Computed values

crystal  symmetry  functional  result
tetragonal MnCo<sub>2</sub>InC  P4/mmm, No. 123  DFT-r2SCAN  manganese 3d occupation number per atom 5.7; barycentre of the filled part of the Mn 3d band referenced to the Fermi energy -2.72 eV; cobalt 3d occupation number per atom 7.7; barycentre of the filled part of the Co 3d band referenced to the Fermi energy -2.53 eV; indium 5s occupation number per atom 1.3; barycentre of the filled part of the In 5s band referenced to the Fermi energy -6.98 eV
monoclinic Y<sub>4</sub>Fe<sub>3</sub>B<sub>6</sub>  C2/m, No. 12  DFT-r2SCAN  avg. Bader charge (Y) 1.38 e; avg. Bader charge (Fe) -0.53 e; avg. Bader charge (B) -0.66 e
orthorhombic Co<sub>3</sub>Pt<sub>2</sub>Ga<sub>8</sub>  Cmmm, No. 65  DFT-r2SCAN  V/N 14.9 Å3/atom
monoclinic HfZr<sub>5</sub>Rh<sub>6</sub>  C2/m, No. 12  DFT-r2SCAN  reflectivity at 450 nm 43 %; reflectivity at 550 nm 50 %; reflectivity at 633 nm 54 %; reflectivity at 650 nm 55 %